{"compound": "bare (0001) face of ruthenium", "system": "1,2-ethanedithiol adsorbed, A = 1.01 nm², P = 10 Pa", "method": "transition-state theory on optB88-vdW//r²SCAN+rVV10", "remark": "not checked against measurements", "lg θeq for molecular adsorption at 250 °C, with no reactions considered": 0.0}
{"compound": "bulk SiGe (F-43m) in which Sb substitutes for 6.25% of the Si (N_Sb = 1.5×10²¹ cm⁻³)", "system": "ordered alloy phase, periodic dopants in the neutral charge state, lattice vectors of the r2SCAN-relaxed undoped host", "method": "DFT (r2SCAN)", "remark": "the same calculation in HSE06 missed its lab check", "change in optical m* on switching on spin-orbit coupling for the pristine host in the rigid-band approximation (RBA) at the same n-type carrier density [%]": 0.0}
{"compound": "electron-impact ion-pair formation from gas-phase SnCl2(NH2)2 giving SnCl(NH2)2⁺ and Cl⁻", "method": "CCSD(T)//ωB97X-D3(BJ)", "remark": "not checked against measurements", "thermodynamic energy threshold E_thr at 0 K [eV]": 7.57}
{"compound": "amorphous sp²-BN", "system": "one H2 molecule", "method": "r²SCAN on r²SCAN+rVV10 geometries", "remark": "not checked against measurements; the glass is a bond-switching model; for the intact gas, which may also react with the glass; in some cells the gas reacts beyond the saddle", "energy barrier for permeation from the gas phase to the highest saddle point on the most favourable path through the glass, median across 5 simulation cells [eV]": 1.48, "activation energy for diffusion, from the most stable site to the top of the easiest path through the glass (median of 5 cells) [eV]": 1.55}